| crystal | space group | method | mean Bader effective charge Q_B of Zr [e] | mean Bader effective charge Q_B of Ir [e] | mean Bader effective charge Q_B of Ga [e] |
|---|---|---|---|---|---|
| Zr2Ir3Ga | P63/mmc | DFT-r2SCAN | 1.68 | -1.27 | 0.44 |